Computed values

When Mo(i) in α-Al2O3 (net spin 3 μB at charge +3 and 2 μB at charge +2) is calculated with HSE06 (remark: the same atoms are lower as another defect; such values missed their lab check), the ΔE_rel at q = +3, initial geometry q = +2 is 1.35 eV, the mean number of phonons emitted (Huang–Rhys factor) on relaxing in charge state +3 from the charge +2 geometry is 20, the effective mode energy in charge state +3, one-dimensional +3/+2 configuration coordinate is 57 meV, the ΔE_rel at q = +2, initial geometry q = +3 is 1.39 eV, the mean number of phonons emitted (Huang–Rhys factor) on relaxing in charge state +2 from the charge +3 geometry is 20 and the effective mode energy in charge state +2, one-dimensional +3/+2 configuration coordinate is 61 meV. We ran r2SCAN on a vacancy of C next to interstitial H in 4H-SiC [P63mc] (on the quasi-cubic site of C, net spin 1 μB at charge 0 and 0 μB at charge -1) (remark: such values missed their lab check) and found that its ΔE_rel at q = 0, initial geometry q = -1 is 0.48 eV, its mean number of phonons emitted (Huang–Rhys factor) on relaxing in charge state 0 from the charge -1 geometry is 11, its effective mode energy in charge state 0, one-dimensional 0/-1 configuration coordinate is 40 meV, its ΔE_rel at q = -1, initial geometry q = 0 is 0.39 eV, its mean number of phonons emitted (Huang–Rhys factor) on relaxing in charge state -1 from the charge 0 geometry is 8.6 and its effective mode energy in charge state -1, one-dimensional 0/-1 configuration coordinate is 39 meV.